* VCo3 (Pm-3m), Hf substituting for V, 12.5% Hf: r²SCAN a-axis length 3.500 Å, average bond length at the dopant site (12 nearest neighbors) 2.553 Å, relative change in volume per atom 2.126 %
* Ti3Ag3S8 (R-3m, rhombohedral), Xe_i^{×} defect, 28-site supercell: GGA-PBEsol DOS within ~0.4 eV of E_F 0.367 states/eV per atom
* Ba2NiSbO6 (Fm-3m, cubic), Sn_Sb defect, 1 of 4 replaced: LDA DOS within ~0.4 eV of E_F 0.585 states/eV per atom
* InSnI3 (R-3, rhombohedral), V_Sn^{×} defect, 30-site supercell: DD-r2SCANH (remark: doubtful) computed maximum bandgap in the neighbourhood of the Fermi energy 1.506 eV
* InAl2As2Sb (P3m1, trigonal), Zn_In defect (next to 1 As and 3 Sb), 1 of 8 replaced: r²SCAN (remark: doubtful: the moment doesn't fit the electron count, so bands are partly filled on this k-mesh) computed energy gap between occupied and unoccupied states 0.000 eV
* NbRu2Fe (P4/mmm, tetragonal), V_Ru^{×} defect, 32-site supercell: LDA DOS within ~0.4 eV of E_F 0.989 states/eV per atom, spin polarisation of the electronic states near the Fermi level -27.70 %, net spin magnetic moment per cell 29.34 μB, maximum site-projected spin moment 2.930 μB
* La2PdCuGe2 (P-6m2), Si substituting for Ge (next to 3 Pd), 5.56% Si: HSE (remark: doubtful) DOS within ~0.4 eV of E_F 0.442 states/eV per atom
* HfTi2ZrO (P4/mmm, tetragonal): LAK DOS within ~0.4 eV of E_F 0.752 states/eV per atom
* Sc4SnGeO4 (Cmmm): r²SCAN formation energy per atom -2.64 eV atom⁻¹
* Ti3As (I-4, tetragonal), Nb_Ti defect (next to 2 As and 10 Ti), 1 of 24 replaced: r2SCAN+D3(BJ)-ATM (remark: doubtful: it includes the strain energy of another functional's geometry) substitution energy 0.11 eV
* YAlC(110) surface (Cmcm, orthorhombic), 13.0 Å thin film: rMS-RPBEl (remark: doubtful: it includes the strain energy of another functional's geometry) γ_surf 2.03 J m-2
* Ba3Ge4(100) surface (Immm, orthorhombic), 10.6 Å thin film: HISS computed band gap E_g 0.00 eV
* Cu3AsS4 (P-43m), Mo substituting for As, 1 in 4: optPBE-vdW DOS within ~0.4 eV of E_F 0.410 states/eV per atom
* NbVSb4 (Cm, monoclinic), Ti_Nb defect, 1 of 6 replaced: optB88-vdW (remark: doubtful: it includes the strain energy of another functional's geometry) substitution energy -0.36 eV
* CdIn2O4 (I41/amd), Hf substituting for Cd, 1 in 4: PET-OMAD-S (machine-learned potential) substitution energy -3.44 eV
* RhCu3Al6(11-20) surface (P3m1, trigonal), 4.1 Å thin film: HSE electron work function 4.65 eV
* Y3Sb2Te, (10-10) film, about 11 Å thick ({211} on the underlying cubic axes), with Lu for the outermost Y: r²SCAN DOS within ~0.2 eV of E_F 0.551 states/eV per atom
* Hf3Sn2Se5Te5 (P1, triclinic), V_Te^{×} defect (site 3 of 5), 30-site supercell: HISS DOS within ~0.4 eV of E_F 0.155 states/eV per atom
* Zr4Ta2C5 (C2/m, monoclinic): BLYP computed band gap E_g 0.00 eV
* CmAs (Fm-3m, cubic): GGA-PBEsol DOS within ~0.2 eV of E_F 0.207 states/eV per atom, average band velocity magnitude at E_F 4.744 10⁵ m/s, spin polarisation of the electronic states near the Fermi level 5.99 %, maximum site-projected spin moment 6.654 μB
* Mg2Zn3S4Se (Cm, monoclinic), V_S^{×} defect (site 3 of 4), 30-atom supercell, referenced to the pure elements: SCAN+rVV10 (remark: doubtful: it includes the strain energy of another functional's geometry) defect formation energy 4.43 eV
* SnGe3S2Se2 (R3m, rhombohedral): LDA formation energy per atom -0.31 eV atom⁻¹
* TaNb2MoC2 (P3m1), Mn substituting for Ta, 1 in 4: TM DOS within ~0.4 eV of E_F 0.427 states/eV per atom, spin polarisation of the electronic states near the Fermi level 6.37 %, net spin magnetic moment per cell 2.211 μB, maximum site-projected spin moment 2.630 μB
* Hf2ZrS4Se2 (C2, monoclinic), two-dimensional structure, 2L: LDA VBM depth below vacuum 6.24 eV
* B5P2AsSb2 (R3m, rhombohedral), Bi_Sb defect (site 2 of 2), 1 of 6 replaced: GGA-PBEsol substitution energy 1.22 eV
* U3Fe2PtGa3 (P-6, hexagonal): PBEsol+SOC computed band gap E_g 0.00 eV
* ditantalum silicide (Ta2Si) (I4/mcm, tetragonal), Be_Si defect, 25% Be-doped: HISS DOS within ~0.4 eV of E_F 0.328 states/eV per atom
* SrCaTi2F12 (R-3m): HSE formation energy per atom -3.75 eV atom⁻¹
* Pb3Sn2HgTe6 (Pm, monoclinic): HSE (remark: doubtful: the average over energy may be far from the value at the Fermi level itself, and can even change the other way) DOS within ~0.4 eV of E_F 0.125 states/eV per atom
* BaCuSi (P-6m2, hexagonal), Pd_Cu defect, 1 of 12 replaced: r²SCAN substitution energy -0.91 eV
* MgPSe3, Si_P defect in a sheet, 25% Si-doped: r²SCAN (remark: doubtful) electron work function 6.56 eV
* AsP3Se6 (Cm, monoclinic): rev-vdW-DF2 formation energy per atom -0.01 eV atom⁻¹